Calculated properties

an extra N atom in amorphous Ir45Ta55, in one cell, at the most stable site, with nearby atoms Ta 2.07, Ta 2.08, Ta 2.16, Ta 2.21, Ta 2.29, Ta 2.42 Å away, without zero-point energy by PBEsol on rescaled r2SCAN geometries (remark: not checked against measurements; a learned potential made the glass) => solution energy at the most stable site (per atom, from N2 gas) -2.29 eV
the gas-phase reaction Cr(CO)5(NMe3) → Cr(CO)5 + NMe3 by a collision-limit estimate on CCSD(T)//PBE0-D3(BJ) (remark: not checked against measurements; the program warned about an electronic state) => log10 of an upper bound on the high-pressure rate constant in s⁻¹ (200 °C) 2.5, log10 of an upper bound on the high-pressure rate constant in s⁻¹ (300 °C) 5.3, log10 of an upper bound on the high-pressure rate constant in s⁻¹ (400 °C) 7.2
AlN, Zr$_{Al}$-Va$_{N}$ pair, charge -1, spin 1/2, about Cs symmetry, nucleus: N with 4 Al at 1.87 to 1.95 Å, 3.52 Å from the atom with the most spin, mean of 2 alike by HSE06 hybrid DFT (remark: the sign means little, as η is near 1) => quadrupole coupling eQVzz/h of ¹⁴N 0.25 MHz, field-gradient asymmetry η 0.92
wurtzite ZnO (P63mc), Cr on Zn's site, in its lowest form at each charge by HSE06 hybrid DFT (remark: not checked against measurements) => relaxation volume (charge +1, Fermi level at the valence band top) 1.9 Å³, relaxation volume (charge +1, Fermi level at the conduction band bottom) 4.5 Å³, slope of the formation energy with tensile biaxial strain in the (001) plane (charge +1, Fermi level at the valence band top) -68 meV/%, slope of the formation energy with tensile strain under uniaxial stress along [100] (charge +1, Fermi level at the valence band top, minimum over orientations) -46 meV/%, slope of the formation energy with tensile strain under uniaxial stress along [100] (charge +1, Fermi level at the valence band top, maximum over orientations) -6 meV/%
gaseous AgC17H34O2P in the saturated vapor over solid Ag2(thd)2(PEt3)2, P-1 molecular crystal with 2 formula units in the primitive unit cell by r2SCAN-D4//rev-vdW-DF2 (remark: the same calculation in rev-vdW-DF2 missed its lab check on differences between like compounds; melting and decomposition are ignored; this method overstates metal-organics' vapor pressures, on average over tenfold; a very soft mode may overstate the entropy and pressure) => mole fraction (at the temperature where the vapor pressure is 1 Torr) 1
Ir_2 on clean monoclinic WO$_{3}$(001), unreacted with the surface by rev-vdW-DF2 (remark: the same calculation in r2SCAN+rVV10 missed its lab check; an atom lies within the surface) => energy of the heaped or upright form less the flat-lying form 0.53 eV
α-cristobalite SiO$_{2}$(101) surface with 4.9 single silanol groups per nm², band of the O-H stretch of OH bonded to Hf (the 2nd highest in wavenumber of 3 such; one mode per cell) at the reacting site before the step Hf-O-H* + Hf(NMe2)4 → Hf-O-Hf(NMe2)3* + HNMe2 (earlier: HfCl4 binds at O-H and loses Cl as HCl, then H2O replaces the grafted group's Cl with OH, releasing HCl (three times)), 1.6 nm² per periodic cell by rev-vdW-DF2 => mean length of the stretching bonds 0.969 Å
a-InZnO (In:Zn = 1:2), O atom (bonded to 1 In and 3 Zn; 3.93 Å from the defect) at an O vacancy (charge +2; the missing O was bonded to 2 In and 2 Zn; nearest metals Zn at 2.2 Å, In at 2.5 Å, In at 2.6 Å, Zn at 2.7 Å and Zn at 3.1 Å) by HSE06 on r2SCAN geometries (remark: such values missed their lab check; a learned potential made the glass) => quadrupole coupling C_Q of ¹⁷O 2.99 MHz